Calculated properties

Within HSE12, a neutral Zn-on-Ag antisite defect (ZnAg) in AgMgZn2 (space group I-4m2, No. 119) (32-atom cell) is found to have a near-Fermi-level density of states (DOS, window half-width ≈ 0.4 eV) of 0.217 states/eV per atom.

MgS3Zn2 (space group Cmc21, No. 36) was studied in DD-r2SCANH, where its calculated Eg equals 4.5 eV.

Within HSEsol, a Sb atom occupying a Te lattice site (SbTe) in a sheet of HITeZr (1 in 9) is found to have a calculated largest eigenvalue gap in the neighborhood of the Fermi level of 1.319 eV, a calculated electronic gap between occupied and empty levels of 0.556 eV, a total magnetic moment per cell of 1 Bohr magnetons and a maximum spin magnetic moment on a single atom of 0.293 Bohr magnetons.

a (010)-oriented Ge4HfSc surface (space group Amm2, No. 38) (5.7 Å film) was studied in DFT (r2SCAN) (remark: doubtful: the cells may differ in a second way, such as a distortion that only some of them made, so their differences needn't come from the stated change), where its work function φ equals 4.5 eV.

CoCu3Mo4Nb4Ti4 (space group P-43m, No. 215) was studied in hybrid DFT (HSE06) (remark: doubtful: it includes the strain energy of another functional's geometry), where its E_form equals 0.0 eV/atom.

A (10-10) surface slab of CuPt2Si2Sr (about 11 Å thick (on the ordered crystal's own axes)) was studied in hybrid DFT (HSE06), where its work function φ equals 4.6 eV.

Within HSEsol, a (010)-oriented Mo5TiV6 surface (space group Cmmm, No. 65) (19.4 Å film) is found to have a near-Fermi-level density of states (DOS, window half-width ≈ 0.2 eV) of 0.793 states/eV per atom.

A neutral Ti vacancy (site 1 of 2) in ZrTi3O8 (space group P-4m2) (48-atom cell) was studied in hybrid DFT (HSE06), where its calculated electronic gap between occupied and empty levels equals 0.775 eV, its total magnetic moment per cell equals 4 Bohr magnetons and its maximum spin magnetic moment on a single atom equals 0.825 Bohr magnetons.

The (110) surface of Zr4Zn3Al (space group P4/mmm) (4.3 Å film) was studied in optPBE-vdW, where its calculated Eg equals 0.0 eV.

A neutral missing Zn atom (VZn) in a sheet of Br2Zn (36-atom cell, Zn-rich) was studied in hybrid DFT (HSE06) (remark: doubtful: it includes the strain energy of another functional's geometry), where its ΔEf equals 4.7 eV.

Within hybrid DFT (HSE06), a (11-20) surface slab of BiFrZn (about 9 Å thick) (remark: doubtful: this k-mesh is coarse for a metal) is found to have an ionisation energy of 3.7 eV.

Within DFT (PBEsol), a (110)-oriented HfIr2Mg surface (space group Fm-3m, No. 225) (8.9 Å film) is found to have a work function φ of 4.5 eV.